At the r2SCAN+rVV10 level, the reaction C=C + NH3 → C(NH2)-CH of one molecule with one C=C bond in C96H54 model of a-C:H at 36 at% H (at one 1.35 Å bond picked for a low transition state and for a low product, with the attacked C bonded to 1 H and 2 C, and the double bond's other C to 1 H and 2 C at angles of 118° and 126° to the bond, in the product) (remark: the glass is a bond-switching model) shows a distance from the attacked C to the double bond's other C of 1.55 Å, a distance from the attacked C to the molecule's N of 1.46 Å, a distance from the molecule's N to the transferred H of 2.49 Å and a distance from the double bond's other C to the transferred H of 1.10 Å.